DFT results

formula & method & result \\
\hline
Cu3Au(111) on Al2O3(11−20) (corundum structure) & r²SCAN+rVV10 & interfacial spacing d 1.96 angstrom \\
film of Ta3Au on c-BN(110) & r²SCAN & interface energy 3.61 J/m² \\